DFT results

SOGGA11 run on Mg2ScPd9 (R-3m), at 12 GPa finished: density of states within about 0.4 eV of the Fermi level = 0.602 states/eV per atom
DD-r2SCANH run on Si2H7NS (Cc), +1.5% biaxial strain in the (001) plane, other dimensions held finished: calculated band gap = 5.3 eV
DFT (PBEsol) run on americium oxychloride (P4/nmm), +2.25% uniaxial strain along [110] (remark: doubtful) finished: density of states within about 0.2 eV of the Fermi level = 1.559 states/eV per atom, spin polarisation near the Fermi level = 100 %
hybrid DFT (HSE06) run on Ti3CoBi (P21/m) finished: energy of formation = -0.1 eV/atom
hybrid DFT (HSE06) run on LaFeSnN (P4/nmm), spins alternating (110) planes finished: calculated band gap = 0.0 eV
CAM-B3LYP run on Li2CdSi (F-43m) finished: volume = 16 Å³/atom
HSE06+D3(BJ) run on silicon disulfide (P63/mmc) (remark: doubtful: it includes the strain energy of another functional's geometry) finished: energy of formation = -0.3 eV/atom; vs measured: SiS2 (Ibam): formation enthalpy = -250.6 kJ/mol, or -0.8658 eV/atom (298 K)
DFT (r2SCAN) run on Ca3W2N6 (I4/mmm) finished: energy of formation = -1.1 eV/atom